{"compound": "KIn₂F₇", "space_group": "Cmmm", "method": "GGA-PBEsol", "static relative permittivity": 10.7}